Computed values

Ge(100)-(2×1), with one H on each dimer atom, SnCl4 adsorbed, 1.28 nm² cell by transition-state theory on rev-vdW-DF2//r2SCAN+rVV10 (remark: not checked against measurements) → log10(k_des/s⁻¹) for molecular desorption at 150 °C 12.9
native copper oxide modeled as Cu₂O(100) with 5.6 bridging OH nm⁻², HfCl4 adsorbed on a full inhibitor layer of butanethiol (bound by BuSH + OH* → C4H9S* + H2O; 5.6 per nm²), less one molecule per cell,, 1.43 nm² of surface per supercell by transition-state theory on optB88-vdW//r2SCAN+rVV10 (remark: not checked against measurements; with estimated vibrations) → log10(k_des/s⁻¹) for molecular desorption at 150 °C 11.2, log10(k_des/s⁻¹) for molecular desorption at 250 °C 12.3, log10(k_des/s⁻¹) for molecular desorption at 350 °C 12.9
clean Cu(111), (cyclopentadienyl)tris(dimethylamido)hafnium adsorbed on a full inhibitor layer of hexafluoroacetylacetone (enol) (bound by Hhfac → C5HO2F6* + ½ H2; 2.7 per nm²), 1.48 nm² of surface per supercell by transition-state theory on r2SCAN+rVV10 (remark: not checked against measurements; with estimated vibrations) → log10(k_des/s⁻¹) for molecular desorption at 150 °C 12.3
amorphous HfO₂ with 6.7 OH per 100 Å² of surface, HfI4 adsorbed on a full inhibitor layer of (dimethylamino)trimethylsilane (bound by SiMe3(NMe2) + H* → SiC3H9* + C2H7N; 2.5 per nm²), 1.19 nm² of surface per supercell by transition-state theory on rev-vdW-DF2//r2SCAN+rVV10 (remark: not checked against measurements; one patch of a glass that a learned potential made; with estimated vibrations) → log10(k_des/s⁻¹) for molecular desorption at 150 °C 12.3